Calculated properties

reaction Ru(cod)* + O* → Ru(cyclo[CCH2CH2CHCHCH2CH2CH])* + OH* on Ru(0001), cod: 1,5-cyclooctadiene | harmonic transition-state theory on optB88-vdW//rev-vdW-DF2 (remark: the same calculation in rev-vdW-DF2 missed its lab check on barriers) | lg(k<sub>f</sub>/s⁻¹) at 200 °C, site-normalised, unit coverages 1.0 | lg(k<sub>f</sub>/s⁻¹) at 300 °C, site-normalised, unit coverages 3.1 | lg(k<sub>f</sub>/s⁻¹) at 400 °C, site-normalised, unit coverages 4.5 | log10 of the reverse rate constant in s⁻¹ at 300 °C, per site at unit coverages 5.8
Mo(c-CCHCHCHCH)(CO)2(NO)* → Mo(CO)2(NO)* + c-CCHCHCHCH* on Mo(321) | harmonic transition-state theory on RPBE//rev-vdW-DF2 (remark: the path may rise further; the barrier may be far too high, as the path may not begin at the reactant's lowest pose; only an estimate, as no saddle converged) | log10 k<sub>f</sub>(200 °C) in s⁻¹ -1.4 | log10 k<sub>f</sub>(300 °C) in s⁻¹ 1.4 | log10 k<sub>f</sub>(400 °C) in s⁻¹ 3.4 | log10 of the reverse rate constant in s⁻¹ at 300 °C, per site at unit coverages -5.3